According to r2SCAN meta-GGA, La-site Ge in A-type La$_{2}$O$_{3}$ (spin-polarized, total moment 1 μB at charge state 0 and 0 μB at charge state -1, not the lowest-energy structure but a metastable one at charge state 0) (remark: one charge is never the lowest (negative U); the host also self-traps holes; such energies were too low in their lab check) has a vertical optical emission energy, defect to valence band, charge -1 before capture of 0.62 eV and a vertical photoionisation energy for hole release from charge state 0 of 2.94 eV.
According to r2SCAN meta-GGA, Zn-site Ir in B4 ZnO (N↑ − N↓ equivalent to 0 μB at q = +3 and 1 μB at q = +2) (remark: one charge would lose its carrier to a band; such energies were too low in their lab check) has a photon energy of vertical emission on electron capture at charge +3, if radiative of 0.36 eV and a vertical photoionisation energy for hole release from charge state +3 of 0.90 eV.
According to DD-r2SCAN, N-site P complexed with Ga-site Ca in wurtzite GaN (spin-polarized, total moment 1 μB at charge state +2 and 0 μB at charge state +1, not the lowest-energy structure but a metastable one at charge state +2) (remark: it has rearranged away from the named sites; one charge is never the lowest (negative U); such values missed their lab check) has a photon energy of vertical emission on electron capture at charge +2, if radiative of 2.61 eV and a vertical photoionisation energy for hole release from charge state +2 of 1.08 eV.
According to HISS, F on O's site next to interstitial H in α-quartz SiO2 (P3221) (net spin 1 μB at charge +1 and 0 μB at charge 0) (remark: one charge is never the lowest (negative U); such values missed their lab check) has a photon energy of vertical emission on electron capture at charge +1, if radiative of 2.62 eV and a vertical photoionisation energy for hole release from charge state +1 of 6.35 eV.
According to HSE06 hybrid DFT, Al-site Au in α-Al$_{2}$O$_{3}$ (R-3c) (N↑ − N↓ equivalent to 2 μB at q = 0 and 1 μB at q = -1) (remark: such energies were too low in their lab check) has a photon energy of vertical emission on electron capture at charge 0, if radiative of 3.00 eV, a vertical photoionization energy for electron emission from charge state -1 of 5.78 eV, a vertical optical emission energy, defect to valence band, charge -1 before capture of 2.33 eV and a vertical photoionisation energy for hole release from charge state 0 of 5.11 eV.
At the DD-r2SCAN level, Zr-site Y in HfZrO$_{4}$ (Pc) (N↑ − N↓ equivalent to 2 μB at q = +1 and 1 μB at q = 0) (remark: the same atoms are lower as another defect; such values missed their lab check) shows a photon energy of vertical emission on electron capture at charge +1, if radiative of 4.21 eV.
At the HISS level, Te on a lattice site complexed with Te on a lattice site in Si-I (N↑ − N↓ equivalent to 0 μB at q = +2 and 1 μB at q = +1) (remark: it has rearranged away from the named sites; such values missed their lab check) shows a photon energy of vertical emission on electron capture at charge +2, if radiative of 0.30 eV, a vertical photoionization energy for electron emission from charge state +1 of 0.36 eV, a vertical optical emission energy, defect to valence band, charge +1 before capture of 1.06 eV and a vertical photoionisation energy for hole release from charge state +2 of 1.12 eV.
According to HSE06 hybrid DFT, the Li interstitial complexed with Hf-site Sn in monoclinic HfO$_{2}$ (N↑ − N↓ equivalent to 0 μB at q = +1 and 1 μB at q = 0) (remark: one charge is never the lowest (negative U); the host also self-traps holes; such energies were too low in their lab check) has a vertical optical emission energy, defect to valence band, charge 0 before capture of 3.17 eV.